Calculated properties

PBE+D3(BJ) predicts that monoclinic PdPt3Te4 (Cm) ((010) biaxial strain, ε = +2%) has a mean density of states in a window of roughly ±0.2 eV centred on E_F of 0.517 states/eV per atom, a strain-induced change in total energy of 5.156 meV per atom and an average in-plane stress (σ_xx + σ_yy)/2 (tensile > 0) of 1.749 GPa.

LDA predicts that Hf2CoPtSi4 (Pm) (+4.5% biaxial strain in the (001) plane) has a mean density of states in a window of roughly ±0.2 eV centred on E_F of 0.467 states/eV per atom, a strain-induced change in total energy of 34.02 meV per atom and an average in-plane stress (σ_xx + σ_yy)/2 (tensile > 0) of 7.074 GPa.

RPBE gives hexagonal Nb2W3C2N3 (P-6m2) ((0001) biaxial strain, ε = -1%) a mean density of states in a window of roughly ±0.2 eV centred on E_F of 0.277 states/eV per atom.

GGA-PBE gives hexagonal TaP (tantalum phosphide) (P-6m2) (at the lattice parameters of MoP) a mean density of states in a window of roughly ±0.2 eV centred on E_F of 0.153 states/eV per atom, an average Fermi velocity of 4.518 10⁵ m/s, a Voigt–Reuss–Hill shear modulus of 150.1 GPa, a modulus of elasticity (Hill average) of 384.7 GPa, an elastic tensor component C11 of 379.7 GPa and an elastic tensor component C12 of 193.7 GPa.